HSE06 run on cubic barium calcium tungsten oxide finished: minimum optical phonon frequency ω_min at the Γ point (imaginary modes negative) = -85.85 cm⁻¹